Calculated properties

At the DD-PBE0 on HSE06 geometries level, a magnesium-for-boron substitution paired with a carbon-for-boron substitution in boron nitride [F-43m] (charge -1, spin 1/2, about C1 symmetry, nucleus: B with 4 N at 1.54 to 1.59 Å, 2.55 Å from the atom with the most spin) (remark: this charge is never the stable one) shows an a_iso(¹¹B) of 11.1 MHz, a ¹¹B anisotropic hyperfine constant b (A∥ = a + 2b) of 1.82 MHz, a nuclear quadrupole coupling constant of ¹¹B of 0.30 MHz and a net unpaired spin inside the atomic Voronoi polyhedron of 0.017 electrons.